| compound | case | functional | remark | nearest N–F separation [Å] | average change in the vectors between bonded atoms far from any dopant [Å] |
|---|---|---|---|---|---|
| isolated slab with 6 metal-atom layers built from bulk P42/nmc HfO2 in the (101) orientation | indexed on a 3.6 × 3.6 × 5.2 Å cell, bare, doped with 1 N for O and 1 F for O per 45 Å² cell, dopants in the middle layers | r²SCAN+rVV10 | not checked against measurements; the doped film is only metastable | 4.29 | 0.01 |